Task: estimate the r2SCAN+rVV10 result for one Na atom on free-standing pristine monolayer 1T-TiS2 (where it lands).
Answer: Bader charge of Na 0.90 e, m_Hirshfeld(Na) 0.00 Bohr magnetons, net spin moment 0 Bohr magnetons and d_min(Na–S) 2.73 Å

Q: What does HSE give for freestanding 1T-ZrSe2 monolayer with one Sb adatom?
A: The most stable charge state for EF at midgap is 1 e, the stable charge state, max. is 2 e and the lowest stable charge state is -1 e.

Q: What does GGA-PBEsol give for Nb at the Σ7 (21-30)[0001] symmetric tilt grain boundary in hcp Ru (one solute atom per 0.61 nm²) (remark: the same calculation in r2SCAN missed its lab check)?
A: The min E_seg vs. substitutional solute in bulk Ru (E_seg < 0: segregation favored) is -1.22 eV.

Q: What does HSE give for the Zn–N complex (Zn_Ga–N_O) in InGaZnO4 in P2/m (Ga and Zn ordered in rows, charge +3, spin 1/2, on the O site with 1 Ga and 3 In at a mean 2.15 Å, about C1 symmetry, nucleus: Zn with 4 O at 1.94 to 2.19 Å, 3.01 Å from the atom with the most spin) (remark: the isotropic part lacks core polarization)?
A: The isotropic hyperfine coupling constant of ⁶⁷Zn is 12.0 MHz and the ⁶⁷Zn dipolar hyperfine coupling T (A∥ = a_iso + 2T) is 1.39 MHz.

Q: What does r2SCAN ΔSCF on r2SCAN+rVV10 geometries give for a Cl atom (bonded to 3 Hf of the surface) of the adsorbed product of the step HfCl3* → HfCl2* + Cl* (earlier: HfCl4 dissociates at its bond to Cl) on bare monoclinic HfO2(-111) (coverage 0.76 per nm²) (remark: its lab check passed, but had no case like this; the product may have lower forms)?
A: The Cl 2p3/2 XPS binding energy referred to the vacuum level of the surface before adsorption and calibrated to a single measured peak is 203.78 eV.

Task: estimate the GGA-PBEsol result for the band of the C-C stretch of CH bonded to two C and Hf (2 modes per cell) at the reacting site after the step Si-H* + HfCp(NMe2)3 → Si-Hf(C5H5)(NMe2)2* + HNMe2 on Si(100)-(2×1)-H phase with all dimers doubly occupied as H–Si–Si–H (cell area 1.2 nm²) (remark: not checked against measurements; the product may have lower forms; rough, from few k-points).
Answer: integrated IR absorption intensity per cell, summed over both in-plane polarisations 7.7 km/mol

Q: What does HSE give for a Ni interstitial defect (Ni_i) in B20 RuSi (remark: this charge state isn't settled)?
A: The closest nickel–silicon distance, charge state +1 is 2.03 Å.

Task: estimate the LAK on r2SCAN geometries result for an O atom (bonded to 2 Ga and 2 Zn; 2.80 Å from the defect) at an O vacancy (charge 0; the missing O was bonded to 2 Ga and 1 Zn; nearest metals Ga at 1.4 Å, Ga at 1.6 Å, Zn at 1.7 Å, Ga at 3.1 Å and Ga at 3.5 Å) in amorphous phase of In-Ga-Zn-O with 1:1:4 cation stoichiometry (remark: such values missed their lab check; a learned potential made the glass).
Answer: NQCC C_Q for ¹⁷O 3.87 MHz